{"compound": "V8Rh", "space_group": "I4/mmm", "system": "-1.2% uniaxial strain along [001]", "method": "r²SCAN+SOC", "average DOS within approximately ±0.2 eV of the Fermi level [states/eV per atom]": 1.126}
{"compound": "La3In2Ga", "space_group": "P-3m1, trigonal", "method": "PBEsol", "average DOS within approximately ±0.2 eV of the Fermi level [states/eV per atom]": 0.626}
{"compound": "Ti3Ru", "space_group": "Cmcm", "method": "PBEsol", "average DOS within approximately ±0.2 eV of the Fermi level [states/eV per atom]": 1.015, "VRH shear modulus G [GPa]": 59.27, "Young's modulus (Voigt–Reuss–Hill average) [GPa]": 158.3, "energy relative to the Immm phase [meV/atom]": 39.67, "Voigt-Reuss-Hill Poisson ratio ν_VRH": 0.335, "longitudinal sound velocity v_l (polycrystalline) [km/s]": 5.976}
{"compound": "NiZnAl", "space_group": "Imma, orthorhombic", "method": "r2SCAN", "average DOS within approximately ±0.2 eV of the Fermi level [states/eV per atom]": 0.343}